1. Al4N3P [#6], Si on the N site (site 1 of 3), at a (001) biaxial strain of +1.5% (ordered structure's axes), site fraction 1/12: r²SCAN+rVV10 (remark: doubtful: the moment doesn't fit the electron count, so bands are partly filled on this k-mesh) net spin moment of the cell 0.630 μB, largest spin moment on one atom 0.104 μB
2. Ba4Ti2PtO10 [#64], vanadium on the Ti site, substitution level 1/4: DFT (PBE) net spin moment of the cell 1 μB
3. Mo2Se3Te [#164], Br on the Te site, substitution level 1/6: PBE+D3(BJ) (remark: doubtful) net spin moment of the cell 0.249 μB, largest spin moment on one atom 0.058 μB
4. Si2GeO6 [#5], N on the O site (site 1 of 3), 4.17% N-doped: r2SCAN meta-GGA net spin moment of the cell 1 μB, largest spin moment on one atom 0.577 μB
5. Ge7Si3 [#160], Mn on the Si site (site 2 of 3), 11.1% Mn-doped: DFT-LDA (remark: doubtful: the moment doesn't fit the electron count, so bands are partly filled on this k-mesh) net spin moment of the cell 3.447 μB, largest spin moment on one atom 3.768 μB
6. K4ZnP2 [#166], neutral Zn vacancy defect, supercell of 28 atoms: PBEsol+D3 net spin moment of the cell 2 μB, largest spin moment on one atom 0.775 μB
7. TiO2 [#152], neutral Ti vacancy defect, supercell of 27 atoms: DFT (PBE) net spin moment of the cell 2 μB, largest spin moment on one atom 0.295 μB
8. spherocobaltite (CoCO3), neutral C vacancy defect, supercell of 40 atoms: r2SCAN meta-GGA (remark: doubtful: the moment doesn't fit the electron count, so bands are partly filled on this k-mesh) net spin moment of the cell 0.992 μB, largest spin moment on one atom 2.619 μB
9. In2SeS [#187], As on the S site, substitution level 1/8: PBE+D3 (remark: doubtful: the moment doesn't fit the electron count, so bands are partly filled on this k-mesh) net spin moment of the cell 0.554 μB, largest spin moment on one atom 0.144 μB
10. Ge3BrI5 [#156], In on the Ge site (site 2 of 3), 8.33% In-doped: DFT-LDA (remark: doubtful: the moment doesn't fit the electron count, so bands are partly filled on this k-mesh) net spin moment of the cell 0.555 μB, largest spin moment on one atom 0.202 μB
11. HfZrSi2O8 [#82], neutral Si vacancy defect (site 1 of 2), supercell of 24 atoms: DFT (PBE) net spin moment of the cell 4 μB
12. ScAl5N6 [#12], C on the N site (site 2 of 2), substitution level 1/18: r2SCAN meta-GGA (remark: doubtful: the moment doesn't fit the electron count, so bands are partly filled on this k-mesh) net spin moment of the cell 0.860 μB, largest spin moment on one atom 0.237 μB
13. cubic SrTiO3 [#221], Ga on the Ti site, substitution level 1/8: WC (remark: doubtful) net spin moment of the cell 0.119 μB, largest spin moment on one atom 0.011 μB
14. Al4AsSb3 [Cm], neutral Al vacancy (site 4 of 4), 32-atom cell: PBE+D3 (remark: doubtful) net spin moment of the cell 0.127 μB, largest spin moment on one atom 0.041 μB
15. B6P [#166], neutral P vacancy defect, supercell of 28 atoms: DFT-LDA (remark: doubtful: the moment doesn't fit the electron count, so bands are partly filled on this k-mesh) net spin moment of the cell 0.889 μB, largest spin moment on one atom 0.555 μB
16. Mg2ZnO3 [#164], neutral Zn vacancy defect, supercell of 24 atoms: DFT (PBE) net spin moment of the cell 2 μB, largest spin moment on one atom 0.200 μB